Calculated properties

* amorphous Ba10Te90 oxide: r2SCAN+rVV10 (remark: a learned potential made the glass) minimum thermal conductivity at 300 K (Cahill-Pohl model) 0.54 W/m-K, glass-limit thermal conductivity from Cahill's formula for T ≫ ΘD 0.56 W/m-K, longitudinal sound velocity vl 3.13 km/s, shear wave velocity 1.71 km/s
* a-Si0.63Mg0.37O0.992N0.425: r2SCAN+rVV10 (remark: a learned potential made the glass) minimum thermal conductivity at 300 K (Cahill-Pohl model) 1.3 W/m-K, glass-limit thermal conductivity from Cahill's formula for T ≫ ΘD 1.7 W/m-K, longitudinal sound velocity vl 7.38 km/s, shear wave velocity 4.18 km/s